Computed values

## ordered Ta<sub>0.2</sub>Nb<sub>0.8</sub>P (Amm2)
r²SCAN results
density: 7.365 g/cm³
mean distance to the nearest neighbour: 2.539 Å
lattice constant a: 3.321 Å
lattice constant b: 3.329 Å
lattice constant c: 28.86 Å
mean distance from the P site to its 6 nearest neighbours: 2.541 Å

## Pb3PSb (Pmm2)
PBEsol results
density: 7.609 g/cm³
mean distance to the nearest neighbour: 2.927 Å
lattice constant a: 4.482 Å
lattice constant b: 5.577 Å
lattice constant c: 6.760 Å
mean distance from the Pb site to its first shell of neighbours: 3.215 Å

## Sb4GaAlAs6 (P3m1)
PBEsol results
density: 4.872 g/cm³
mean distance to the nearest neighbour: 2.592 Å
lattice constant a: 3.930 Å
lattice constant c: 26.33 Å
mean distance from the Sb site to its 4 nearest neighbours: 2.883 Å

## MnTaO2Se2 (Cmmm)
PBEsol results
density: 7.276 g/cm³
mean distance to the nearest neighbour: 2.185 Å
lattice constant a: 7.097 Å
lattice constant b: 8.832 Å
lattice constant c: 3.101 Å
mean distance from the Mn site to its 2 nearest neighbours: 2.285 Å

## WHfCAl (R3m)
PBE results
density: 11.09 g/cm³
mean distance to the nearest neighbour: 2.331 Å
lattice constant a: 3.138 Å
lattice constant c: 21.14 Å
mean distance from the Hf site to its 3 nearest neighbours: 2.233 Å

## Ce<sub>3</sub>SnO<sub>8</sub> (C2/m)
PBEsol results
density: 7.290 g/cm³
mean distance to the nearest neighbour: 2.258 Å
lattice constant a: 12.62 Å
lattice constant b: 3.760 Å
lattice constant c: 6.501 Å
β of the conventional cell: 99.80 °

## LaPtSb (F-43m)
PBEsol results
density: 9.787 g/cm³
mean distance to the nearest neighbour: 2.928 Å
lattice constant a: 6.763 Å
mean distance from the La site to its 4 nearest neighbours: 2.928 Å

## HfZrSi<sub>2</sub>O<sub>8</sub> (Pm)
PBE results
density: 6.014 g/cm³
mean distance to the nearest neighbour: 1.873 Å
lattice constant a: 4.501 Å
lattice constant b: 3.016 Å
lattice constant c: 9.229 Å
β of the conventional cell: 90.03 °

## PbSiCSn (P3m1)
LDA results
density: 7.678 g/cm³
mean distance to the nearest neighbour: 2.349 Å
lattice constant a: 3.257 Å
lattice constant c: 17.23 Å
mean distance from the Pb site to its first shell of neighbours: 3.100 Å

## ordered Mg<sub>0.375</sub>Zn<sub>0.625</sub>Te (Pmm2), Pmm2 order with 58% unlike pairs
r²SCAN results
density: 4.843 g/cm³
mean distance to the nearest neighbour: 2.676 Å
lattice constant a: 4.402 Å
lattice constant b: 17.65 Å
lattice constant c: 6.269 Å

## Au3Ag3Sn2 (Pmm2)
LDA results
density: 13.41 g/cm³
mean distance to the nearest neighbour: 2.895 Å
lattice constant a: 4.748 Å
lattice constant b: 5.871 Å
lattice constant c: 5.118 Å
mean distance from the Au site to its 12 nearest neighbours: 2.933 Å

## Ga<sub>2</sub>AlN<sub>3</sub> (P6<sub>3</sub>mc)
PBE results
density: 5.066 g/cm³
mean distance to the nearest neighbour: 1.934 Å
lattice constant a: 3.187 Å
lattice constant c: 15.53 Å